Simulation summary

Formula  Space group  Case  Method  Result
TaSi  Pnma, #62  -1% [001] uniaxial strain  LDA (VWN)  density of states within about 0.2 eV of the Fermi level 0.543 states/eV per atom
NaLaOsH6  F-43m  -  PBEsol+D3(BJ)  electron effective mass 0.71 electron masses
cuprite dicopper oxide  -  +1.5% [110] uniaxial strain  r²SCAN  energy relative to the unstrained cell 0.185 meV/atom; uniaxial stress, positive in tension 0.317 GPa
MgCuP  P4/nmm, #129  -  TM  volume 14.6 Å³ per atom